Simulation summary

CsCdInTe3 in Cmcm; DFT-r2SCAN; formation energy: -0.7 eV per atom
monoclinic CuMn6O24P7 in #11; r²SCAN+U; calculated band gap: 3.5 eV